Computed values

Within r²SCAN+D3(BJ), IrBaAs2(001) surface [Cmcm] (film thickness 4.5 Å) is found to have a density of states within about 0.2 eV of the Fermi level of 0.479 states/eV per atom.
Within TASK, CrWB [Immm] is found to have a density of states within about 0.2 eV of the Fermi level of 0.452 states/eV per atom.
The (110) surface of MgHfNiCu [F-43m] (6.6 Å film) was studied in r2SCAN, where its density of states within about 0.2 eV of the Fermi level equals 0.545 states/eV per atom.
SnFeMn2(110) surface [F-43m] (film thickness 4.2 Å) was studied in LDA, where its density of states within about 0.2 eV of the Fermi level equals 1.141 states/eV per atom, its spin polarisation near the Fermi level equals -51.09 % and its largest spin moment on one atom equals 4.191 μB.
Within LDA, PtNbGe(11-20) surface [P-6m2] (film thickness 6.5 Å) is found to have a density of states within about 0.2 eV of the Fermi level of 0.896 states/eV per atom.
Cu3ScY2 [P4/mmm] was studied in PBEsol, where its density of states within about 0.2 eV of the Fermi level equals 0.621 states/eV per atom.
The (010) surface plane of MnB4 (manganese tetraboride) [Pnnm] (film thickness 13.3 Å) was studied in mBEEF, where its density of states within about 0.2 eV of the Fermi level equals 0.134 states/eV per atom, its spin polarisation near the Fermi level equals -10.54 % and its largest spin moment on one atom equals 1.813 μB.
Within LDA, Al2FeMn(110) surface [Fm-3m] (film thickness 4.1 Å) is found to have a density of states within about 0.2 eV of the Fermi level of 0.707 states/eV per atom, a spin polarisation near the Fermi level of -27.19 % and a largest spin moment on one atom of 3.118 μB.
CuAgBa2(11-20) surface [R3m] (film thickness 9.2 Å) was studied in r2SCAN, where its density of states within about 0.2 eV of the Fermi level equals 0.709 states/eV per atom.
Within HSE06, In2PdLa3Mg3(10-10) surface [P-62m] (film thickness 6.6 Å) (remark: doubtful) is found to have a density of states within about 0.2 eV of the Fermi level of 0.913 states/eV per atom.
Ni3Pd(10-10) surface [R-3m] (film thickness 5.2 Å) was studied in PBEsol, where its density of states within about 0.2 eV of the Fermi level equals 1.747 states/eV per atom, its spin polarisation near the Fermi level equals -76.17 % and its largest spin moment on one atom equals 0.858 μB.
W5Cr [C2/m] was studied in PBEsol, where its density of states within about 0.2 eV of the Fermi level equals 0.531 states/eV per atom.
Within AM05, InAuPt2La3Mg2 [Amm2] is found to have a density of states within about 0.2 eV of the Fermi level of 0.695 states/eV per atom.
NiCo5Mn6(001) surface [Immm] (film thickness 6.0 Å) was studied in r2SCAN, where its density of states within about 0.2 eV of the Fermi level equals 0.521 states/eV per atom and its largest spin moment on one atom equals 3.765 μB.
Within r2SCAN, AlGa3Ba(100) surface [I4mm] (film thickness 6.8 Å) is found to have a density of states within about 0.2 eV of the Fermi level of 0.549 states/eV per atom.
Within HSE12s, Rh2MoTi3(110) surface [P4/mmm] (film thickness 6.6 Å) is found to have a density of states within about 0.2 eV of the Fermi level of 0.708 states/eV per atom.
MoScB2(010) surface [Amm2] (film thickness 6.5 Å) was studied in HSE06, where its density of states within about 0.2 eV of the Fermi level equals 0.499 states/eV per atom.
Cu2AgNi(100) surface [I4/mmm] (film thickness 3.7 Å) was studied in r²SCAN+rVV10, where its density of states within about 0.2 eV of the Fermi level equals 0.527 states/eV per atom.
A film with its surfaces parallel to the (100) planes of AuNiPdTi (around 8 angstroms thick, outermost gold swapped out for cadmium) was studied in LDA, where its density of states within about 0.2 eV of the Fermi level equals 0.741 states/eV per atom.
The (11-20) surface of CoAuIn3 [P3m1] (9.0 Å film) was studied in optB88-vdW, where its density of states within about 0.2 eV of the Fermi level equals 0.557 states/eV per atom.
InGeTe3(010) surface [P21/m] (film thickness 4.2 Å) was studied in r2SCAN, where its density of states within about 0.2 eV of the Fermi level equals 0.259 states/eV per atom.
Within HSE06, Ir2Si(110) surface [Fm-3m] (film thickness 11.9 Å) (remark: doubtful) is found to have a density of states within about 0.2 eV of the Fermi level of 0.446 states/eV per atom.
Within HSE06, Zr3YC2S2 [P3m1] is found to have a density of states within about 0.2 eV of the Fermi level of 0.310 states/eV per atom.
A (100) film of CaCo2Si2 (about 10 Å thick, with Zn for the outermost Co) was studied in LDA, where its density of states within about 0.2 eV of the Fermi level equals 0.598 states/eV per atom.
The (110) surface of Sc2RhZn [Fm-3m] (6.9 Å film) was studied in r²SCAN+rVV10, where its density of states within about 0.2 eV of the Fermi level equals 0.728 states/eV per atom.
Within r²SCAN+D3(BJ), Cu4Pt3(11-20) surface [R3m] (film thickness 6.7 Å) is found to have a density of states within about 0.2 eV of the Fermi level of 0.719 states/eV per atom.
Sc3Se [Cmcm] was studied in r²SCAN+D3(BJ)-ATM+SOC, where its density of states within about 0.2 eV of the Fermi level equals 0.966 states/eV per atom.
Within SOGGA, InPd2Pu2(101) surface [P4/mbm] (film thickness 6.9 Å) (remark: not the ground state) is found to have a density of states within about 0.2 eV of the Fermi level of 3.565 states/eV per atom, a spin polarisation near the Fermi level of 86.11 % and a largest spin moment on one atom of 5.538 μB.
La5SnTe4 [I4/m] was studied in HSE06, where its density of states within about 0.2 eV of the Fermi level equals 0.468 states/eV per atom.
Within r2SCAN, Cu3Ba2O5(100) surface [Cmmm] (film thickness 5.9 Å) is found to have a density of states within about 0.2 eV of the Fermi level of 0.263 states/eV per atom.
ordered InTe0.5Se0.5(11-20) surface [R-3m] (film thickness 8.5 Å) was studied in r2SCAN, where its density of states within about 0.2 eV of the Fermi level equals 0.174 states/eV per atom.
ordered MoSi0.5Ge1.5 [Cm] was studied in r2SCAN, where its density of states within about 0.2 eV of the Fermi level equals 0.115 states/eV per atom.